LiMg2HgF6 (R-3) by r2SCAN meta-GGA → density 4.45 g/cm³, energy above competing phases 52 meV/atom, cohesive energy 4.23 eV/atom
IrBC3N3 (C2/m), NM calculation by r2SCAN meta-GGA → density 4.35 g/cm³, cohesive energy 6.20 eV/atom
Os3Al3Si4 (Im-3m) by DFT (PBE) → density 7.91 g/cm³, energy above competing phases 161 meV/atom, cohesive energy 5.65 eV/atom, states at Fermi level 0.38 per eV per atom
Be3WN4 (Pmn2_1) by r2SCAN meta-GGA → density 6.23 g/cm³, energy above competing phases -10 meV/atom, cohesive energy 5.79 eV/atom
CsCo2Te2 (I4/mmm) by r2SCAN+rVV10 → density 6.21 g/cm³, energy above competing phases 124 meV/atom, cohesive energy 3.53 eV/atom, states at Fermi level 0.32 per eV per atom
alpha′-NaV2O5 by r2SCAN meta-GGA → density 3.51 g/cm³, energy above competing phases -17 meV/atom, cohesive energy 5.65 eV/atom [measured: NaV2O5 (α', Pmn21): density = 3.47 g/cm³ (X-ray density from lattice constants)]
LaCu4Al4 (Cmcm), NM calculation by r2SCAN meta-GGA → density 5.50 g/cm³, cohesive energy 4.06 eV/atom, states at Fermi level 0.31 per eV per atom
Mn2WO5 (I4_1/amd) by r2SCAN+U → density 5.38 g/cm³, energy above competing phases 143 meV/atom